r2SCAN gives an O atom (bonded to 3 In and 1 Zn; 3.14 Å from the defect) at an O vacancy (charge +2; the missing O was bonded to 2 In and 1 Ga; nearest metals Ga at 1.8 Å, In at 2.0 Å, In at 2.5 Å, In at 3.4 Å and Zn at 3.5 Å) in amorphous multicomponent oxide with In, Ga and Zn cations in a mole ratio of 3:1:1 (remark: such values missed their lab check; a learned potential made the glass; includes a lasting rearrangement of the glass; the sign means little, as η is near 1) a quadrupole coupling C_Q of ¹⁷O of 2.83 MHz and a field-gradient asymmetry η of 0.94. r2SCAN-D4//ωB97X-D3(BJ) predicts that the gas-phase protolysis VCl4 + CH3OH → V(CH3O)Cl3 + HCl (remark: the same calculation in ωB97M-V missed its lab check on activation energies) has an activation enthalpy at 298 K (from separated reactants, doublet path) of 2.8 kJ/mol. binary-encounter-Bethe (BEB) theory on G0W0 levels//ωB97X-D3(BJ) gives gaseous SePh2 (name: diphenylselenium) (remark: not checked against measurements) a total electron-impact ionization cross section at 8 eV of 0.0578 Å², a total electron-impact ionization cross section at 10 eV of 0.967 Å², a total electron-impact ionization cross section at 12 eV of 2.92 Å², a total electron-impact ionization cross section at 15 eV of 6.80 Å², a total electron-impact ionization cross section at 20 eV of 13.8 Å² and a total electron-impact ionization cross section at 30 eV of 23.9 Å². HSE06 on r2SCAN geometries predicts that an In atom (bonded to 5 O; 3.96 Å from the defect) at an O vacancy holding one H (charge -1; as H on metal; the missing O was bonded to 1 In and 2 Ga; nearest metals In at 1.8 Å, Ga at 1.8 Å, Ga at 2.4 Å, Ga at 3.2 Å and Ga at 3.3 Å) in amorphous In-Ga-Zn oxide (In:Ga:Zn = 1:4:1) (remark: such values missed their lab check, which had only other elements; a learned potential made the glass; metals trap two of the electrons, and in HSE06 such forms are almost never as stable as charge +1) has a quadrupole coupling C_Q of ¹¹⁵In of -155 MHz. RPBE on r2SCAN geometries gives the recoil ejection of AlCl from the surface of initially bare Al(100), then modified (added Cl: 6.3 per nm²) (kick along the outward normal to the group fragment of 1 Al and 1 Cl as a whole with ligands that it shared with its neighbours, which has 7 Al-Al and 1 Cl-Al bonds to the surface and whose Al lies 5.03 Å below the highest atom, 1.27 nm² cell at 0 K) (remark: the same calculation in r2SCAN missed its lab check on differences between elements' cohesive energies) a frozen-atom removal energy (to take neutral fragment of 1 Al and 1 Cl far away with every atom frozen) of 3.12 eV. LAK on r2SCAN geometries gives an O atom (bonded to 3 Ga and 1 Zn; to 3 Ga without the defect; 2.77 Å from the defect) at an O vacancy with one H 2.9 Å away (charge -1; as H on metal; the missing O was bonded to 3 Ga; the metals nearest to the vacant site are Ga at 1.5 Å, Ga at 1.6 Å, Ga at 2.1 Å, Ga at 3.1 Å and Ga at 3.5 Å) in amorphous Ga-Zn oxide (Ga:Zn = 5:1) (remark: such values missed their lab check; a learned potential made the glass; metals trap two of the electrons) a quadrupole coupling C_Q of ¹⁷O of 4.33 MHz. r2SCAN molecular dynamics gives the Hf PKA in HfO2 (hafnium dioxide) (baddeleyite, monoclinic angle β = 99°, a < b < c, 7 O nearest neighbours, 192-atom box at 0 K, PKA kicked along [0.39 -0.19 -1], 57° off the direction to a bonded neighbour, path passing 1.2 Å from the O atom 3.5 Å in front) a farthest excursion of the struck atom (after a recoil of 11.9 eV) of 2.24 Å, a farthest excursion of the struck atom (after a recoil of 14.3 eV) of 2.36 Å, a farthest excursion of the struck atom (after a recoil of 17.2 eV) of 2.51 Å, a farthest excursion of the struck atom (after a recoil of 20.6 eV) of 2.67 Å, a farthest excursion of the struck atom (after a recoil of 24.8 eV) of 2.87 Å and a farthest excursion of the struck atom (after a recoil of 29.7 eV) of 3.12 Å. HSE06 gives N on O's site next to Y on Ge's site in alpha-quartz GeO2 in P3121 (charge +1, spin 1/2, about C1 symmetry, nucleus: Ge with 4 O at 1.70 to 1.84 Å, 2.73 Å from the atom with the most spin) (remark: a lower, rearranged state exists; the isotropic part lacks core polarization) a principal ⁷³Ge hyperfine value (smallest in size) of 5.01 MHz, a principal ⁷³Ge hyperfine value (middle in size) of 5.54 MHz and a principal ⁷³Ge hyperfine value (largest in size) of 5.93 MHz. HSE06 predicts that the complex formed by a B-on-Mg substitution and a Li-on-Mg substitution in MgO (magnesium monoxide) in Fm-3m (charge -1, spin 1/2, about Cs symmetry, nucleus: Mg with 6 O at 2.04 to 2.14 Å and 1 B at 2.51 Å, 2.51 Å from the atom with the most spin, mean of 2 alike) has a quadrupole coupling eQVzz/h of ²⁵Mg of -1.68 MHz, a field-gradient asymmetry η of 0.39, a net spin on the atom (in its Voronoi cell) of 0.006 electrons, a net s spin on the atom (in its PAW sphere) of 0.002 electrons and a net d spin on the atom (in its PAW sphere) of 0.001 electrons. r2SCAN gives interstitial H near the interface of Si3N4 with Al0.25Ga0.75N of either polarity (2.0 Å into the amorphous Si3N4 from interface 2, the N face, (000-1), of Al0.25Ga0.75N against Si3N4, bonded to 1 N at charge +1, bonded to 1 N at charge -1) (remark: one site in one model; one charge is only metastable; the defect moves or rebonds away from this site; the H stays a proton, with its electrons on the stack's own atoms; the same calculation in HSE06 missed its lab check) a transition level above valence band of Al0.25Ga0.75N (+1/0) of 2.99 eV. PBEsol ΔSCF on r2SCAN+rVV10 geometries predicts that a Ru atom (bonded to 4 O) of intact adsorbed RuO4 on hydrogen-passivated Si(110) surface with one H per outermost Si atom (θ = 0.80 nm⁻²) (remark: not checked against measurements; at best metastable, as a reacted form is lower; a bond of the surface opens; less sure, as electrons probably drifted into a level that the hole pulls down; less sure for a transition metal in a compound) has a core-level Ru 3d5/2 binding-energy shift (relative to Ru bonded to 4 O in gaseous RuO4) of -6.63 eV. r2SCAN-D4/SMD//B3LYP-D4 gives H2F3⁻-induced Si–N scission of Si(OSiH3)3-NHSiH3 (SiON cluster model) in water (with 3 extra explicit water molecules and 1 M etchant, via an associative route) (remark: this method missed its lab check; ωB97M-V's Si-N barriers are far below those from measured etch rates) a Gibbs energy barrier at 25 °C (largest rise from the reactants or any minimum reached first) of 43.4 kJ/mol and a log10 of the Eyring rate per bond in s⁻¹ (25 °C, 1 mol/L of etchant) of 5.2. r2SCAN gives the complex formed by a Cl-on-Se substitution and a Cl-on-Se substitution in 2H-tungsten(IV) selenide (2H polytype, at the measured lattice, charge -1, C2v but nearly D3h symmetry, local vibrational mode: the only one, in a phonon gap) (remark: its lab check passed, but had no case like this) an isotope shift of the harmonic wavenumber (³⁷Cl in place of ³⁵Cl at both of the defect's Cl) of -2.2 cm-1. rev-vdW-DF2 gives the band of the O-C stretch of CH2 bonded to C and O (mixed with the C-C stretch of CH3 bonded to C; one mode per cell) at the reacting site after the step O-H* + SiMe3(OEt) → O-SiMe2(OEt)* + CH4 on amorphous SiO2 with a surface OH density of 4.1 nm⁻² (slab model with a cell area of 1.5 nm²) (remark: not checked against measurements; one small patch, and a learned potential made the glass; the product may have lower forms) an infrared intensity (per cell, field normal to the surface) of 1.5 km/mol. r2SCAN predicts that an O atom (bonded to 1 In, 1 Ga and 2 Zn; 3.16 Å from the defect) at interstitial H (charge -1; as H on metal; nearest metals Ga at 1.6 Å, Zn at 1.8 Å, Ga at 3.1 Å, In at 3.2 Å and Ga at 3.3 Å) in amorphous multicomponent oxide with In, Ga and Zn cations in a mole ratio of 1:3:2 (remark: such values missed their lab check; a learned potential made the glass; usually not the lowest form at this charge) has a quadrupole coupling C_Q of ¹⁷O of -2.18 MHz and a field-gradient asymmetry η of 0.72. RPBE on rescaled PBEsol geometries predicts that atomic fluorine adsorbed on the (111) surface of Co (cobalt metal) in Fm-3m (vicinal (332) face without reconstruction, 11.3 Å terraces separated by close-packed B ledges (triangular microfacets), one F per 7.3 Å of ledge, occupying an fcc hollow at the centre of the terrace and bonding to 3 terrace Co) (remark: not checked against measurements) has an energy relative to its best terrace site of 0.06 eV. ωB97X-D3(BJ) predicts that the product complex of the gas-phase ligand exchange GaH(C2H5)2 + BH3 → GaH2(C2H5) + BH2CH2CH3 (singlet) has a Ga-C distance (bond that the reaction breaks) of 3.40 Å, a Ga-C Mayer bond order (bond that the reaction breaks) of 0.00, a B-H distance (bond that the reaction breaks) of 1.31 Å, a B-H Mayer bond order (bond that the reaction breaks) of 0.52, a Ga-H distance (bond that the reaction forms) of 1.77 Å and a Ga-H Mayer bond order (bond that the reaction forms) of 0.43. optB86b-vdW on r2SCAN geometries predicts that Re migration by the vacancy mechanism in NiAl in Pm-3m (on Ni's site, paired with a vacancy of Ni) (remark: the same calculation in r2SCAN missed its lab check) has an activation energy of diffusion at a fixed vacancy concentration of 3.34 eV. r2SCAN on r2SCAN+rVV10 geometries predicts that a surface Ru atom (bonded to 3 H and 9 Ru, and to C of the adsorbate; 0.4 Å above the adsorbate-free surface's top heavy atom) beside intact adsorbed CF2 on Ru(0001) with 1 ML of H in fcc sites (θ = 0.99 nm⁻²) (remark: at best metastable, as a reacted form is lower; a bond of the surface opens) has a Bader charge of Ru (ground state) of 0.24 e and a Bader charge of Ru (with the core hole, counting its charge) of -0.12 e. r2SCAN predicts that a Si dangling bond (backed by three Si) near the interface of HfSiO4 on Si(001) (0.6 Å into the Si from interface 1, the upper (001) face of Si against HfSiO4, total charge 0, reaction: Si-H + HF → Si-F + H2) (remark: one path at one site in one model; not checked against measurements) has an energy of the initial state relative to the neutral passivated site alone and HF in the gas of -0.40 eV, an energy of the transition state relative to the neutral passivated site alone and HF in the gas of 0.90 eV, an energy of the final state relative to the neutral passivated site alone and HF in the gas of -0.69 eV and a reaction energy from separated reactants to separated products of -0.83 eV. RPBE//r2SCAN+rVV10 gives the reaction OH(surface) + HF(g) → F(surface) + H2O(g) on Ge(100)-(2×1) with one OH and one H on each dimer, all OH on the same side of the dimer row, after replacing 3.1 OH per nm² by F (in-plane supercell area: 1.28 nm2) (remark: r2SCAN+rVV10 missed its lab check on metals) a mean reaction energy (from zero up to this coverage) of -0.33 eV and a mean reaction energy (from 2.3 per nm² up to this coverage) of -0.36 eV. ωB97M-V/SMD//B3LYP-D4 predicts that the aqueous cleavage of the Si-O bond of Si(OH)3-OB(OH)3⁻ (a cluster model of borosilicate glass) by two HF (3 further explicit waters, etchant at 1 mol/L, its parts already together, associative path) (remark: this method missed its lab check) has an electronic energy of the product complex relative to the separated reactants of -94.6 kJ/mol. rev-vdW-DF2 on r2SCAN+rVV10 geometries gives the reaction Si-H + NH3 → Si-NH2 + H2 of one molecule with one Si-H bond in silicon-rich amorphous SiN:H containing 13 at.% hydrogen (modeled as Si52N56H16) (at one 1.49 Å bond picked for a low product, with the attacked Si bonded to 1 H, 2 N and 1 Si, and the leaving H to 1 Si) (remark: the same calculation in r2SCAN+rVV10 missed its lab check on reaction energies; the glass is a bond-switching model) a reaction energy (from the free gas and the empty glass, with the by-product removed to the gas, negative if favourable) of -0.81 eV. r2SCAN ΔSCF on r2SCAN+rVV10 geometries predicts that an O atom (in OH; bonded to H, and to 2 Pd of the surface; donating an H bond to O) of reacted H2O2 (split into 2 × OH (on Pd)) on uncovered (111) face of palladium (θ = 0.95 nm⁻²) (remark: not checked against measurements; other products may be lower) has a core-level O 1s binding-energy shift (relative to O bonded to H and O in gaseous H2O2, after adding the adsorbate-free surface's work function) of -6.06 eV, an initial-state part of the O 1s shift (relative to O bonded to H and O in gaseous H2O2, after adding the adsorbate-free surface's work function) of -0.68 eV and a final-state (screening) part of the O 1s shift (relative to O bonded to H and O in gaseous H2O2, after adding the adsorbate-free surface's work function) of -5.38 eV.